Computed values

Compound  Symmetry  System  Theory  Remark  Result
clean NiSi(010) (Pnma setting, b the shortest axis)  -  surface Si atom (bonded to H, 4 Ni and Si; 0.2 Å above the adsorbate-free surface's top heavy atom) beside reacted PH3 (split into PH2 (on Si) and H (on Si)), adsorbed at an areal density of 0.89/nm²  r2SCAN on r2SCAN+rVV10 geometries  the thin slab distorts; the surface is metastable, as it has a lower form; other products may be lower  ground-state partial charge on Si from Bader analysis 0.87 e; Bader charge of Si with the core hole (hole charge included) -0.04 e
alpha-quartz silicon(IV) oxide  P3221  oxygen-site bromine (BrO), defect charge of +1  DFT (r2SCAN)  -  average net Bader charge of 2 silicon atoms at a distance of 2.3 Å from the defect centre 3.14 e; average net Bader charge of 2 oxygen atoms at a distance of 2.9 Å from the defect centre -1.61 e; average net Bader charge of 2 oxygen atoms at a distance of 3.0 Å from the defect centre -1.62 e; average net Bader charge of 3 oxygen atoms at a distance of 3.1 Å from the defect centre -1.61 e; average net Bader charge of 3 oxygen atoms at a distance of 3.2 Å from the defect centre -1.61 e; Bader effective charge of an individual O atom at a distance of 3.3 Å from the defect center -1.62 e
bare Si(100), with buckled dimers (p(2×2))  -  surface Si atom (bonded to 3 Si, and to C of the adsorbate; 0.4 Å below the adsorbate-free surface's top heavy atom) beside intact adsorbed acetic acid, coverage 0.85 per nm²  r2SCAN on r2SCAN+rVV10 geometries  -  ground-state partial charge on Si from Bader analysis 0.52 e; Bader charge of Si with the core hole (hole charge included) -0.95 e